Calculations on orthorhombic Na2LaTcN4 [Pmn2_1, No. 31] with r2SCAN yield a formation energy per atom of -0.68 eV per atom.